We ran r2SCAN on the (10-10) hexagonal ScMn6Si6 surface (space group P6/mmm, no. 191) and found that its surface energy per unit area is 1.9 J/m^2.